DFT results

Crystal	Case	Functional	Remark	Result
(110)-oriented silicon in which every top surface atom carries one H atom	etch step (*Si)(*SiH)2Si• + CHF3(g) → (*Si)(*SiH)2SiF + CHF2(g) (the dangling bond taking F from CHF3), 1.25 nm² slab model	transition-state theory on HSE06-D3(BJ)//r2SCAN+rVV10 with a ωB97M-V cluster correction	r2SCAN+rVV10 missed its lab check on barriers; semilocal DFT tends to lower or remove radicals' barriers	log10 of the rate of crossing the barrier in s⁻¹ (from the gas at 1 Torr, per free site, 25 °C) -19.9; log10 of the rate of crossing the barrier in s⁻¹ (from the gas at 1 Torr, per free site, 250 °C) -10.0; log10 of the rate of crossing the barrier in s⁻¹ (from the gas at 1 Torr, per free site, 600 °C) -4.4; log10 of the rate constant of crossing the barrier in s⁻¹ (from the adsorbed state, 25 °C) -11.3
Ge(111), with one H on each top Ge atom	etch step Cl2(g) → Cl (on a further Ge) + Cl (on a further Ge), with the surface's Ge-Ge and Ge-Ge parted, and Ge-H formed (the first reaction of Cl2 near the Ge-Ge back bond of (*Ge)GeCl3; once the site has reacted with 2 HCl), 1.25 nm² cell	transition-state theory on HSE06-D3(BJ)//r2SCAN+rVV10	r2SCAN+rVV10 missed its lab check on barriers; another bond may react more easily; its electronic state is in doubt	log10 of the rate of crossing the barrier in s⁻¹ (from the gas at 1 Torr, per free site, 25 °C) -9.2; log10 of the rate of crossing the barrier in s⁻¹ (from the gas at 1 Torr, per free site, 250 °C) -3.9; log10 of the rate of crossing the barrier in s⁻¹ (from the gas at 1 Torr, per free site, 600 °C) -0.9; log10 of the rate constant of crossing the barrier in s⁻¹ (from the adsorbed state, 25 °C) -3.9; log10 of the rate constant of crossing the barrier in s⁻¹ (from the adsorbed state, 250 °C) 3.2; log10 of the rate constant of crossing the barrier in s⁻¹ (from the adsorbed state, 600 °C) 7.0
α-cristobalite SiO2(101) with 4.9 single silanols per nm²	reaction Al-O-H* + SiCl4 → Al-O-SiCl3* + HCl (next cycle's ligand exchange; following O-H* + AlMe3 → O-AlMe2* + CH4 and then O-AlMe2* + H2O → O-AlMe(OH)* + CH4 and then O-AlMe(OH)* + H2O → O-Al(OH)2* + CH4; the grafted Al is bonded to one O and one OH of the surface), 1.63 nm² cell	transition-state theory on RPBE//r2SCAN+rVV10	r2SCAN+rVV10 missed its lab check on barriers; a barrierless path may exist; the starting surface has a lower form; this method's largest rise lies between other states	log10 of the rate of crossing the barrier in s⁻¹ (from the gas at 1 Torr, per free site, 100 °C) -5.8; log10 of the rate of crossing the barrier in s⁻¹ (from the gas at 1 Torr, per free site, 200 °C) -4.4; log10 of the rate of crossing the barrier in s⁻¹ (from the gas at 1 Torr, per free site, 300 °C) -3.4; log10 of the rate of crossing the barrier in s⁻¹ (from the gas at 1 Torr, per free site, 400 °C) -2.7
β-Si3N4(0001) with 6.0 F and 6.0 NH per nm²	ligand transfer F* + SiHCl(CH3)2 → Cl* + SiHF(CH3)2, which hands Cl to a top Si atom (originally bonded to 3 N and 1 F), 1.50 nm² cell	transition-state theory on r2SCAN+rVV10	this method missed its lab check on barriers	log10 of the rate of crossing the barrier in s⁻¹ (from the gas at 1 Torr, per free site, 150 °C) -21.7; log10 of the rate of crossing the barrier in s⁻¹ (from the gas at 1 Torr, per free site, 250 °C) -17.6; log10 of the rate of crossing the barrier in s⁻¹ (from the gas at 1 Torr, per free site, 350 °C) -14.7; log10 of the rate constant of crossing the barrier in s⁻¹ (from the adsorbed state, 150 °C) -15.1; log10 of the rate constant of crossing the barrier in s⁻¹ (from the adsorbed state, 250 °C) -9.9; log10 of the rate constant of crossing the barrier in s⁻¹ (from the adsorbed state, 350 °C) -6.4
InP (111)A (clean, 2x2 reconstruction)	reaction Ga(CH3)3(g) → Ga(CH3)2* + CH3* (dissociative adsorption; Ga(CH3)2 goes to the P atom and CH3 to the In atom) at two bonded surface atoms (bare In and bare P), lateral cell area of 1.80 nm²	transition-state theory on r2SCAN+rVV10	this method missed its lab check on barriers	log10 of the rate of crossing the barrier in s⁻¹ (from the gas at 1 Torr, per free site, 400 °C) 3.7; log10 of the rate of crossing the barrier in s⁻¹ (from the gas at 1 Torr, per free site, 550 °C) 2.9; log10 of the rate of crossing the barrier in s⁻¹ (from the gas at 1 Torr, per free site, 700 °C) 2.4; log10 of the rate constant of crossing the barrier in s⁻¹ (from the adsorbed state, 400 °C) 10.4; log10 of the rate constant of crossing the barrier in s⁻¹ (from the adsorbed state, 550 °C) 10.6; log10 of the rate constant of crossing the barrier in s⁻¹ (from the adsorbed state, 700 °C) 10.8